DFT results

crystal  method  remark  substitution energy (Ta taken from solid Ta, Co returned to ferromagnetic solid Co) [eV]
single Ta impurity on a subsurface Co site 4.0 Å deep in ferromagnetic Co(0001)  rev-vdW-DF2  this method missed its lab check on pure metals  0.00